quartz (SiO2) (P3_221), Li-Mg pair (Li_i–Mg_Si), M_tot = 1 μ_B at q = 0, M_tot = 0 μ_B at q = -1 by DD-r2SCAN + one-dimensional multiphonon theory with HSE06 coupling (remark: from an extrapolated curve; other routes probably dominate; such values missed their lab check badly, and real capture can be far faster) -> hole trapping cross-section at 300 K, direct multiphonon mechanism, trap charge -1 before capture 3.4e-20 cm²
Si(111), with one H on each top Si atom, then modified (added HCl: 3.5 per nm²), recoil ejection of H from the surface, kick along the outward normal to the H atom, which has 1 H-Si bond to the surface and lies 0.20 Å below the highest atom, 1.15 nm² cell at 0 K by DFT (r2SCAN) (remark: this method missed its lab check on differences between elements' cohesive energies) -> vertical dissociation energy for removing a neutral hydrogen atom at fixed geometry 3.83 eV
hydrogen adatom on hydrogen-precovered rhodium (211) (11.2 × 10¹⁴ preadsorbed atoms/cm²), periodic surface cell of 1.07 square nanometres by optB88-vdW//rev-vdW-DF2 (remark: the same calculation in rev-vdW-DF2 missed its lab check on clean surfaces) -> ΔEf (vs. H2(g)) -0.40 eV, change in E_ads with respect to the pristine surface (positive = less strongly bound) 0.12 eV
monoclinic ZrO2 (P2_1/c), Nb-N pair (Nb_Zr–N_O), charge -1, spin 1/2, on the O site with 4 Zr at a mean 2.21 Å, about C1 symmetry, nucleus: N with 1 Nb at 2.04 Å and 3 Zr at 2.14 to 2.21 Å, part of the defect, 2.04 Å from the atom with the most spin by hybrid DFT (HSE06) -> PAW-sphere p spin population of the atom -0.009 electrons